{"compound": "non-crystalline In–Ga–Zn oxide with [In]:[Ga]:[Zn] = 3:2:1", "system": "O atom (bonded to 2 In, 1 Ga and 1 Zn at 1.95 to 2.19 Å), defect-free quenched configuration #2", "method": "r²SCAN with semicore states", "remark": "such values missed their lab check; a learned potential made the glass", "quadrupole coupling C_Q of ¹⁷O [MHz]": 1.80}
{"compound": "amorphous In-Ga-O with In:Ga = 1:5", "system": "O atom (bonded to 1 In and 2 Ga at 1.84 to 2.12 Å), defect-free quenched configuration #1", "method": "LAK on r²SCAN geometries", "remark": "such values missed their lab check; a learned potential made the glass", "quadrupole coupling C_Q of ¹⁷O [MHz]": 6.49}